Q: What does DFT-LDA give for layered hexagonal (held flat) AlN with La on 25% of the cation sites (stress-free, one quasi-random Al36La12N48 cell) (remark: not checked against measurements)?
A: The E − E_wz is 271.8 meV per formula unit.

Q: What does DFT-LDA give for AlN in the flat-layer P6_3/mmc-type hexagonal structure (planarity imposed), cation sites 18.8% occupied by Ge and 6.25% vacant for charge neutrality (fully relaxed, single Al36Ge9N48 SQS) (remark: not checked against measurements)?
A: The E − E_wz is 188.2 meV per formula unit.

Q: What does DFT (r2SCAN) give for zinc blende ZnO with Mg on 66.7% of the cation sites (stress-free, one quasi-random Mg32Zn16O48 cell) (remark: not checked against measurements)?
A: The E − E_wz is 46.4 meV per formula unit.

Q: What does DFT-LDA give for B-doped layered hexagonal Al0.67Sc0.33N (2.08% of cation sites, layers held flat) (fully relaxed, single Al31Sc16BN48 SQS) (remark: not checked against measurements)?
A: The E − E_wz is 47.9 meV per formula unit.

Q: What does DFT (r2SCAN) give for B3-type Al0.83Sc0.17N with Y at 4.17% cation-site occupancy (fully relaxed, single Al38Sc8Y2N48 SQS) (remark: not checked against measurements)?
A: The E − E_wz is 83.1 meV per formula unit.

Q: What does HSE06 on r²SCAN+rVV10 geometries give for In-substituted GaN in the rocksalt structure (In cation-site fraction 25%) (fully relaxed, single Ga36In12N48 SQS) (remark: the same calculation in r2SCAN+rVV10 missed its lab check)?
A: The E − E_wz is 854.9 meV per formula unit.

Q: What does DFT-LDA give for La-doped layered hexagonal Al0.75Sc0.25N (12.5% of cation sites, layers held flat) (fully relaxed, single Al30Sc12La6N48 SQS) (remark: not checked against measurements)?
A: The E − E_wz is 115.4 meV per formula unit.

Q: What does DFT (r2SCAN) give for zinc blende ZnO with Mg on 8.33% of the cation sites (stress-free, one quasi-random Zn44Mg4O48 cell) (remark: not checked against measurements)?
A: The E − E_wz is 20.3 meV per formula unit.

Task: estimate the DFT (PBEsol) result for layered hexagonal (held flat) ZnO with uncompensated vacancies on 2.08% of the O sites (σ = 0, Zn48O47 supercell) (remark: not checked against measurements).
Answer: E − E_wz 122.7 meV per formula unit

Q: What does r²SCAN+rVV10 give for Sc-substituted GaN in the rocksalt structure (Sc cation-site fraction 50%) (fully relaxed, single Ga24Sc24N48 SQS) (remark: this method missed its lab check)?
A: The E − E_wz is 135.0 meV per formula unit.

Q: What does r²SCAN+rVV10 give for layered hexagonal (held flat) Al0.75Sc0.25N with Lu on 12.5% of the cation sites (stress-free, one quasi-random Al30Sc12Lu6N48 cell) (remark: not checked against measurements)?
A: The E − E_wz is 95.4 meV per formula unit.

Task: estimate the DFT (r2SCAN) result for B3-type AlN with In at 50% cation-site occupancy (fully relaxed, single Al24In24N48 SQS) (remark: not checked against measurements).
Answer: E − E_wz 16.6 meV per formula unit

Task: estimate the DFT-LDA result for B3-type AlN with Sc at 25% cation-site occupancy (fully relaxed, single Al36Sc12N48 SQS) (remark: not checked against measurements).
Answer: E − E_wz 106.5 meV per formula unit

Q: What does DFT-LDA give for zinc and vanadium co-doped AlN, rocksalt phase, at 33.3% and 16.7% of the cation sites, respectively (fully relaxed, single Al24Zn16V8N48 SQS) (remark: the same calculation in r2SCAN+rVV10 missed its lab check)?
A: The E − E_wz is 259.4 meV per formula unit.

Q: What does r²SCAN+rVV10 give for rock salt AlN with Sc on 37.5% of the cation sites (stress-free, one quasi-random Al30Sc18N48 cell) (remark: this method missed its lab check)?
A: The E − E_wz is 74.3 meV per formula unit.

Q: What does DFT (PBEsol) give for layered hexagonal (held flat) AlN with B on 25% of the cation sites, with the dopants confined to every second basal plane (stress-free, Al36B12N48 cell) (remark: not checked against measurements)?
A: The E − E_wz is 296.7 meV per formula unit.

Task: estimate the r²SCAN+rVV10 result for layered hexagonal (held flat) GaN with Ca on 12.5% of the cation sites and Hf on 12.5% of the cation sites (stress-free, one quasi-random Ga36Ca6Hf6N48 cell) (remark: not checked against measurements).
Answer: E − E_wz 278.4 meV per formula unit

Q: What does DFT-LDA give for Dy-substituted AlN in the rocksalt structure (Dy cation-site fraction 33.3%) (fully relaxed, single Al32Dy16N48 SQS) (remark: the same calculation in r2SCAN+rVV10 missed its lab check)?
A: The E − E_wz is 239.7 meV per formula unit.

Task: estimate the HSE06 on r²SCAN+rVV10 geometries result for magnesium and silicon co-doped zinc blende AlN, 12.5 at.% Mg and 12.5 at.% Si on the cation sublattice (fully relaxed, single Al36Mg6Si6N48 SQS) (remark: not checked against measurements).
Answer: E − E_wz 11.9 meV per formula unit

Task: estimate the HSE06 on r²SCAN+rVV10 geometries result for layered hexagonal (held flat) GaN with Zn on 18.8% of the cation sites and compensating vacancies on 6.25% of the N sites (stress-free, one quasi-random Ga39Zn9N45 cell) (remark: not checked against measurements).
Answer: E − E_wz 360.5 meV per formula unit

Q: What does DFT (r2SCAN) give for La-doped layered hexagonal Al0.75Sc0.25N (8.33% of cation sites, layers held flat) (fully relaxed, single Al32Sc12La4N48 SQS) (remark: not checked against measurements)?
A: The E − E_wz is 188.4 meV per formula unit.

Task: estimate the HSE06 on r²SCAN+rVV10 geometries result for rock salt Al0.83Sc0.17N with Ga on 16.7% of the cation sites (stress-free, one quasi-random Al32Sc8Ga8N48 cell) (remark: the same calculation in r2SCAN+rVV10 missed its lab check).
Answer: E − E_wz 311.6 meV per formula unit

Q: What does HSE06 on r²SCAN+rVV10 geometries give for B3-type AlN with Sb at 25% cation-site occupancy (fully relaxed, single Al36Sb12N48 SQS) (remark: not checked against measurements)?
A: The E − E_wz is 46.3 meV per formula unit.

Q: What does HSE06 on r²SCAN+rVV10 geometries give for B3-type AlN with Sc at 33.3% cation-site occupancy (fully relaxed, single Al32Sc16N48 SQS) (remark: not checked against measurements)?
A: The E − E_wz is 122.6 meV per formula unit.